First-principles data

DFT-PBEsol gives rhombohedral CdIn₄P₄Se (space group R3m) a conduction-band effective mass of 0.04 m_e. r2SCAN+D3(BJ) gives NbSCl2 (space group C2) (remark: doubtful) a conduction-band effective mass of 1.76 m_e. DFT-r2SCAN predicts that orthorhombic zinc titanium nitride (space group Pna2₁) has a conduction-band effective mass of 0.96 m_e. DFT-HSE06 gives trigonal As₂Ba₃S₈ (space group P-3m1) (ε_biax = -1.5% in the (0001) plane) a conduction-band effective mass of 0.39 m_e. rev-vdW-DF2 gives monoclinic C₂HgN₂Se₂ (space group C2/m) (external pressure of 2 GPa) (remark: doubtful) a conduction-band effective mass of 0.76 m_e. DFT-PBEsol gives orthorhombic AlGa₂N₃ (space group Cmc2₁) (under uniaxial strain of -3% in the [001] direction) a conduction-band effective mass of 0.24 m_e. rVV10 predicts that triclinic C₄H₄GaI₃N₂ (space group P-1) (ε_biax = -3.6% in the (010) plane) (remark: doubtful) has a conduction-band effective mass of 2.59 m_e. DFT-PBEsol gives orthorhombic AlIn₃N₄ (space group Amm2) a conduction-band effective mass of 0.08 m_e. DFT-PBEsol gives monoclinic BaBiCuS₃ (space group P2₁/m) (under uniaxial strain of +1.5% in the [010] direction) a conduction-band effective mass of 0.37 m_e. DFT (LDA) predicts that rhombohedral Hg₂SnTe₄Zn (space group R3m) has a conduction-band effective mass of 0.11 m_e. DFT-PBEsol predicts that tetragonal MoNa₃O₄ (space group I-42m) (remark: doubtful: the gap is so narrow that the bands may be inverted) has a conduction-band effective mass of 1.80 m_e. DFT-r2SCAN predicts that monoclinic Cu₃La₂O₆Y (space group C2/m) (remark: doubtful) has a conduction-band effective mass of 0.75 m_e.